Task: estimate the DFT-PBEsol result for Mg1 S3 Zn2 (11-20) (#160) (thickness t = 3.8 Å).
Answer: surface energy 0.44 J/m2

Task: estimate the MEAM (force field) result for the (11-20) surface of CoCu3 (R-3m) (6.2 Å film).
Answer: surface energy 1.55 J/m2

Task: estimate the DFT-PBE result for B27 TiSi (100) (thickness t = 9.8 Å).
Answer: surface energy 2.31 J/m2

Task: estimate the DFT-PBE result for Ag1 Cs2 F6 Ga1 (110) (#225) (thickness t = 12.7 Å).
Answer: surface energy 0.28 J/m2

Task: estimate the DFT-PBE result for scheelite LaNbO4 (001) (thickness t = 11.7 Å).
Answer: surface energy 0.62 J/m2

Q: What does DFT-r2SCAN give for MoSi2-type AlAu2 (001) (thickness t = 8.8 Å) (remark: doubtful: it includes the strain energy of another functional's geometry)?
A: The surface energy is 1.28 J/m2.

Q: What does DFT (LDA) give for C1 Ta1 (110) (#216) (thickness t = 5.0 Å)?
A: The surface energy is 2.52 J/m2.
Experimentally, C1 Ta1 (phase not stated) has a mean surface energy of 1.29 J/m² (1373 K).

Task: estimate the DFT-r2SCAN result for AlB2-type LuB2 (11-20) (#191) (thickness t = 8.0 Å).
Answer: surface energy 2.61 J/m2